* Rb3SbBrCl5 [P1]: a fit to the RPA's screening (on r2SCAN's bands) inverse range of the dielectric screening 1.18 Å⁻¹
* alpha-BaZn2As2 [Pnma, orthorhombic]: a fit to the RPA's screening (on r2SCAN's bands) inverse range of the dielectric screening 1.24 Å⁻¹
* Tl2BrCl [R-3m]: a fit to the RPA's screening (on r2SCAN's bands) inverse range of the dielectric screening 1.13 Å⁻¹
* Cd3 K1 Li1 S4 [R3m, rhombohedral]: a fit to the RPA's screening (on r2SCAN's bands) inverse range of the dielectric screening 1.23 Å⁻¹